Calculated properties

r²SCAN run on low-density non-crystalline InGaZnO4 (mass density 4.75 g/cm³), Zn atom (bonded to 3 O and 1 H; to 4 O without the defect; 2.14 Å from the defect) at an O vacancy holding one H (charge +1; as H on metal; the missing O was bonded to 1 Ga and 3 Zn; nearest metals Ga at 1.7 Å, Zn at 2.0 Å, Zn at 2.3 Å, Zn at 2.6 Å and Ga at 3.8 Å) (remark: such values missed their lab check; a learned potential made the glass) finished: QCC C_Q for Zn-67 = 43.5 MHz, electric field gradient asymmetry parameter = 0.61